Formula & Symmetry & Functional & Result \\
\hline
La2Al3SiH2 & P1, no. 1 & r²SCAN & crystallographic density Dx 4.44 g cm⁻³; decomposition energy ΔEd (compound minus competing phases) 38 meV per atom; cohesive energy per atom 4.05 eV/atom; DOS at the Fermi level 0.35 per eV per atom \\
LiMn2F6 & Pc, no. 7 & r2SCAN+U & crystallographic density Dx 3.68 g cm⁻³; decomposition energy ΔEd (compound minus competing phases) 13 meV per atom \\